Calculated properties

- Zn8SeTe7 [P3m1], (10-10) in-plane biaxial strain of -2%: HSE06 lattice constant c 27.69 Å, density 5.624 g/cm³, mean distance to the nearest neighbour 2.599 Å, shortest distance from Zn to its first shell of neighbours 2.451 Å, longest distance from Zn to its first shell of neighbours 2.643 Å, strain normal to the (10-10) plane 1.553 %
- Ti-Ir-Bi compound Ti6IrBi [Pm-3], (001) in-plane biaxial strain of +1%: PBEsol density of states within about 0.2 eV of the Fermi level 1.107 states/eV per atom, energy relative to the unstrained cell 2.610 meV/atom, mean in-plane stress, positive in tension 2.442 GPa
- FeCo3Mn4 [Im-3m]: LDA density of states within about 0.2 eV of the Fermi level 1.185 states/eV per atom, spin polarisation near the Fermi level 79.66 %, largest spin moment on one atom 2.466 μB
- Ti2In2N [R-3m]: PBEsol bulk modulus 115 GPa
- lead magnesium tin selenide (Pb2MgSn3Se6) [C2/m]: r2SCAN formation energy -0.65 eV per atom
- Hf-Pt compound HfPt2 [Cmcm]: r2SCAN formation energy -1.11 eV per atom
- In10PN [P2/m]: r2SCAN volume 23.9 Å³ per atom
- barium strontium tin nitride (BaSrSn2N4) [I-4], +1% [110] uniaxial strain, lateral dimensions fixed: r2SCAN (remark: without LO-TO splitting) highest zone-center phonon frequency 667 cm⁻¹